the reaction CH3C* → CH2C* + H* on Mo(321) | optB88-vdW//rev-vdW-DF2 (remark: not checked against measurements) | ΔE_rxn (species adsorbed separately) -0.53 eV
t-phase (P42/nmc) Hf0.5Zr0.5O2 with Nb dopants on 12.5% and compensating vacancies on 3.12% of the cation sublattice, stress-free, Zr14Hf13Nb4O64 SQS supercell, one configuration | r2SCAN+rVV10 (remark: not checked against measurements; the tetragonal cell is distorted, and is tetragonal only on average) | average ion-clamped dielectric constant ε∞ 5.06